{"compound": "ScZrMoO6", "space_group": "P42nm", "system": "at 300 K", "method": "r2SCAN+U", "wavenumber below which vibrational modes carry 50% of the heat current [cm-1]": 84, "wavenumber below which vibrational modes carry 90% of the heat current [cm-1]": 228}
{"compound": "tetragonal Cr5MgS8", "space_group": "I-4m2, tetragonal", "system": "at 300 K", "method": "r2SCAN meta-GGA", "wavenumber below which vibrational modes carry 50% of the heat current [cm-1]": 59, "wavenumber below which vibrational modes carry 90% of the heat current [cm-1]": 148}
{"compound": "monoclinic W2LuLiO8", "space_group": "P2/c, monoclinic", "system": "at 600 K", "method": "r2SCAN meta-GGA", "wavenumber below which vibrational modes carry 50% of the heat current [cm-1]": 60, "wavenumber below which vibrational modes carry 90% of the heat current [cm-1]": 622}
{"compound": "triclinic PtSe2F", "space_group": "P-1, triclinic", "system": "at 600 K", "method": "r2SCAN+rVV10", "wavenumber below which vibrational modes carry 50% of the heat current [cm-1]": 44, "wavenumber below which vibrational modes carry 90% of the heat current [cm-1]": 111}
{"compound": "monoclinic PrKSiSe4", "space_group": "P2_1, monoclinic", "system": "at 300 K", "method": "r2SCAN+rVV10", "wavenumber below which vibrational modes carry 50% of the heat current [cm-1]": 27, "wavenumber below which vibrational modes carry 90% of the heat current [cm-1]": 127}
{"compound": "orthorhombic PbSrGeO4", "space_group": "P2_12_12_1, orthorhombic", "system": "at 300 K", "method": "r2SCAN meta-GGA", "wavenumber below which vibrational modes carry 50% of the heat current [cm-1]": 32, "wavenumber below which vibrational modes carry 90% of the heat current [cm-1]": 130}
{"compound": "cubic Sn2Co21B6", "space_group": "Fm-3m, cubic", "system": "at 300 K", "method": "r2SCAN meta-GGA", "wavenumber below which vibrational modes carry 50% of the heat current [cm-1]": 69, "wavenumber below which vibrational modes carry 90% of the heat current [cm-1]": 166}
{"compound": "SnS2", "space_group": "R-3m", "system": "at 300 K", "method": "r2SCAN+rVV10", "wavenumber below which vibrational modes carry 50% of the heat current [cm-1]": 57, "wavenumber below which vibrational modes carry 90% of the heat current [cm-1]": 135}
{"compound": "EuZrS3", "space_group": "Pnma", "system": "at 600 K", "method": "r2SCAN meta-GGA", "wavenumber below which vibrational modes carry 50% of the heat current [cm-1]": 48, "wavenumber below which vibrational modes carry 90% of the heat current [cm-1]": 183}
{"compound": "Co5B16", "space_group": "Pmma", "system": "at 600 K", "method": "r2SCAN meta-GGA", "wavenumber below which vibrational modes carry 50% of the heat current [cm-1]": 118, "wavenumber below which vibrational modes carry 90% of the heat current [cm-1]": 432}
{"compound": "Mg2ZnMoN4", "space_group": "I-42m", "system": "at 600 K", "method": "r2SCAN meta-GGA", "wavenumber below which vibrational modes carry 50% of the heat current [cm-1]": 77, "wavenumber below which vibrational modes carry 90% of the heat current [cm-1]": 209}
{"compound": "monoclinic Ca3P2", "space_group": "C2/m, monoclinic", "system": "at 300 K", "method": "r2SCAN+rVV10", "wavenumber below which vibrational modes carry 50% of the heat current [cm-1]": 51, "wavenumber below which vibrational modes carry 90% of the heat current [cm-1]": 158}
{"compound": "orthorhombic VSnS3", "space_group": "Pnma, orthorhombic", "system": "at 300 K", "method": "r2SCAN+rVV10", "wavenumber below which vibrational modes carry 50% of the heat current [cm-1]": 42, "wavenumber below which vibrational modes carry 90% of the heat current [cm-1]": 130}
{"compound": "hexagonal NbCrBa2O6", "space_group": "P6_3/mmc, hexagonal", "system": "at 300 K", "method": "r2SCAN+U", "wavenumber below which vibrational modes carry 50% of the heat current [cm-1]": 60, "wavenumber below which vibrational modes carry 90% of the heat current [cm-1]": 217}
{"compound": "orthorhombic Li3NaSi6", "space_group": "Pnma, orthorhombic", "system": "at 600 K", "method": "r2SCAN meta-GGA", "wavenumber below which vibrational modes carry 50% of the heat current [cm-1]": 72, "wavenumber below which vibrational modes carry 90% of the heat current [cm-1]": 164}
{"compound": "MgSn2O5", "space_group": "Cmcm", "system": "at 300 K", "method": "r2SCAN meta-GGA", "wavenumber below which vibrational modes carry 50% of the heat current [cm-1]": 56, "wavenumber below which vibrational modes carry 90% of the heat current [cm-1]": 173}
{"compound": "NiPdS4", "space_group": "C2/c", "system": "at 600 K", "method": "r2SCAN+rVV10", "wavenumber below which vibrational modes carry 50% of the heat current [cm-1]": 49, "wavenumber below which vibrational modes carry 90% of the heat current [cm-1]": 145}
{"compound": "orthorhombic AlInSe3", "space_group": "Cmc2_1, orthorhombic", "system": "at 300 K", "method": "r2SCAN+rVV10", "wavenumber below which vibrational modes carry 50% of the heat current [cm-1]": 29, "wavenumber below which vibrational modes carry 90% of the heat current [cm-1]": 101}
{"compound": "stannite HgCu2GeS4", "system": "at 300 K", "method": "r2SCAN meta-GGA", "wavenumber below which vibrational modes carry 50% of the heat current [cm-1]": 26, "wavenumber below which vibrational modes carry 90% of the heat current [cm-1]": 88}
{"compound": "tetragonal MnCeAsO", "space_group": "P4/nmm, tetragonal", "system": "at 600 K", "method": "r2SCAN meta-GGA", "wavenumber below which vibrational modes carry 50% of the heat current [cm-1]": 60, "wavenumber below which vibrational modes carry 90% of the heat current [cm-1]": 274}
{"compound": "monoclinic Sn3GeS4", "space_group": "Pm, monoclinic", "system": "at 300 K", "method": "r2SCAN+rVV10", "wavenumber below which vibrational modes carry 50% of the heat current [cm-1]": 43, "wavenumber below which vibrational modes carry 90% of the heat current [cm-1]": 106}
{"compound": "monoclinic MnBaP2O7", "space_group": "P2_1/c, monoclinic", "system": "at 600 K", "method": "r2SCAN+U", "wavenumber below which vibrational modes carry 50% of the heat current [cm-1]": 41, "wavenumber below which vibrational modes carry 90% of the heat current [cm-1]": 206}
{"compound": "cubic Cu3Er3Sb4", "space_group": "I-43d, cubic", "system": "at 300 K", "method": "r2SCAN meta-GGA", "wavenumber below which vibrational modes carry 50% of the heat current [cm-1]": 33, "wavenumber below which vibrational modes carry 90% of the heat current [cm-1]": 108}
{"compound": "rhombohedral HfSe2", "space_group": "R-3m, rhombohedral", "system": "at 300 K", "method": "r2SCAN+rVV10", "wavenumber below which vibrational modes carry 50% of the heat current [cm-1]": 35, "wavenumber below which vibrational modes carry 90% of the heat current [cm-1]": 93}